DFT results

Crystal, Symmetry, System, Method, Result
Mo₄Cr₉, "R-3m, no. 166", -, r2SCAN-L, electronic density of states near the Fermi level (within about 0.4 eV) 1.193 states/eV per atom
V2Ir9Zn, P4/mmm, "Ti substituting for V, 1 in 8", r²SCAN, electronic density of states near the Fermi level (within about 0.4 eV) 0.752 states/eV per atom
ordered In₁.₅Ga₁.₅Se₄, "R-3m, no. 166", -, r2SCAN+D3(BJ)-ATM+SOC, electronic density of states near the Fermi level (within about 0.4 eV) 0.266 states/eV per atom
SrMg₄Zn, "Pmma, no. 51", "Cd substituting for Mg (next to 6 Mg, 4 Sr and 2 Zn), 1 out of 16", OFR2, electronic density of states near the Fermi level (within about 0.4 eV) 0.476 states/eV per atom
ScTaCr₄, "F-43m, no. 216", -, HSE06, electronic density of states near the Fermi level (within about 0.4 eV) 0.391 states/eV per atom; Hill shear modulus 76.29 GPa; modulus of elasticity (Hill average) 205.4 GPa; elastic constant C11 296.8 GPa; elastic constant C12 185.6 GPa; elastic constant C44 94.32 GPa
Zr₆AlGaP, "P-6, no. 174", -, HISS, electronic density of states near the Fermi level (within about 0.4 eV) 0.516 states/eV per atom; Zr₆Al₂P–Zr₆Ga₂P mixing energy (P-62m endmembers as reference) 1.780 meV/atom
Ag₂SnSbTe₄, "P2/m, no. 10", "neutral Sn vacancy, 32 atoms/cell", HSE03, electronic density of states near the Fermi level (within about 0.4 eV) 0.352 states/eV per atom
Ca3YAl8, P3m1, -, LDA, electronic density of states near the Fermi level (within about 0.4 eV) 0.540 states/eV per atom